Formula & Symmetry & Case & Functional & Remark & Result & experiment \\
\hline
HfVO4 & P21 & neutral O vacancy (site 1 of 4), 24-atom cell & r2SCAN & - & net μ_spin per cell 6 μB; largest single-site spin moment (m_max) 1.442 μB & - \\
rock-salt GeTe & - & (100) surface plane, 18.0 Å thick & RPBE & doubtful: the cells may differ in a second way, such as a distortion that only some of them made, so their differences needn't come from the stated change & conduction band minimum below the vacuum level 3.73 eV & GeTe (R3m): electron affinity 4.2 eV (2e+20 carriers per cm³, from Al-Al2O3-GeTe junction, tunnelling) \\
tetragonal WMoN & I4_1md & - & r²SCAN+SOC & - & electronic DOS in a window of about ±0.4 eV centered on the Fermi energy 0.577 states/eV per atom & - \\
rhombohedral BeTiCTe & R3m & (11-20) surface plane, 5.0 Å thick & PBE & doubtful: it includes the strain energy of another functional's geometry & surface energy -0.26 J m-2 & - \\
wurtzite ZnO & P6_3mc & (10-10) surface plane, 5.7 Å thick & LDA & doubtful: it includes the strain energy of another functional's geometry & surface energy 0.93 J m-2 & - \\
Th2CoN3 & Immm & (100) surface, 3.5 Å film & r2SCAN & - & electronic DOS in a window of about ±0.2 eV centered on the Fermi energy 0.432 states/eV per atom; spin polarisation in the vicinity of the Fermi level 31.47 %; largest single-site spin moment (m_max) 1.102 μB & - \\
Sr2CuNi3As4 & C222 & - & PBE & - & theoretical band-gap energy 0.00 eV & - \\
NbSSe & - & two-dimensional crystal, at an in-plane biaxial strain of +1% & r2SCAN & doubtful & electronic DOS in a window of about ±0.4 eV centered on the Fermi energy 0.691 states/eV per atom & - \\
tetragonal Li4NH & I4_1/a & (110) surface plane, 5.1 Å thick & PBEsol & - & surface energy 0.88 J m-2 & - \\
rhombohedral PbSnSeTe & R3m & - & HSEsol & - & theoretical Eg^dir 0.258 eV & - \\
GaSe & P-6m2 & sheet, 3 layers & PBE+D3(BJ) & - & energy of cleavage 0.31 J m-2 & - \\
Al3GaTe2SeS & - & two-dimensional crystal & PBEsol & - & formation energy from the elements -0.44 eV/atom & - \\
monoclinic WSeTe & Pm & two-dimensional crystal, layer count 1 & PBE+D3(BJ) & - & ionization energy 4.79 eV & - \\
w-InN & - & (11-20) surface plane, 10.7 Å thick & PBE & - & ionization energy 5.32 eV & - \\
trigonal Mg3P2 & P-3m1 & (11-20) surface plane, 6.2 Å thick & PBEsol & - & average nearest-neighbor distance 2.551 Å; z_max − z_min of the slab's atomic positions 4.378 Å; minimum distance between any two atoms 2.505 Å & - \\
tetragonal HfZrC2 & P4/mmm & (110) surface plane, 7.0 Å thick & LDA (VWN) & - & electronic DOS in a window of about ±0.2 eV centered on the Fermi energy 0.207 states/eV per atom & - \\
trigonal GeSi2 & P-3m1 & As substitutional on Si (As_Si) (next to 1 Ge and 3 Si), in-plane biaxial strain of -1.2%, (0001) orientation (pseudocubic {111}), 1-in-36 substitution & PBEsol & - & energy of substitution 0.42 eV & - \\
monoclinic Al3FeCo & Cm & - & PBE & - & electronic DOS in a window of about ±0.4 eV centered on the Fermi energy 0.553 states/eV per atom; spin polarisation in the vicinity of the Fermi level -40.57 %; largest single-site spin moment (m_max) 1.454 μB & - \\
tetragonal Ge2Si5C & I-4 & Mg substitutional on Si (Mg_Si) (next to 4 Si), 1 of 20 replaced & WC & doubtful: the moment doesn't fit the electron count, so bands are partly filled on this k-mesh & net μ_spin per cell 0.666 μB; largest single-site spin moment (m_max) 0.032 μB & - \\
monoclinic WMoSeTe3 & C2/m & two-dimensional crystal, layer count 1 & PBEsol & - & theoretical Eg^dir 1.236 eV & - \\
orthorhombic GeS & - & - & rev-vdW-DF2 & - & formation energy from the elements -0.40 eV/atom & formation enthalpy -69 kJ/mol (298 K) \\
monoclinic YGaAl2N4 & C2/m & (010) surface plane, 4.6 Å thick & HSE06 & - & theoretical band-gap energy 0.00 eV & - \\
Hf2GeN4 & Imma & - & PBE & - & formation energy from the elements -0.86 eV/atom & - \\
half-Heusler NiMnSb & F-43m & (110) surface plane, 8.3 Å thick & PBEsol & - & E_vac − EF 4.24 eV & - \\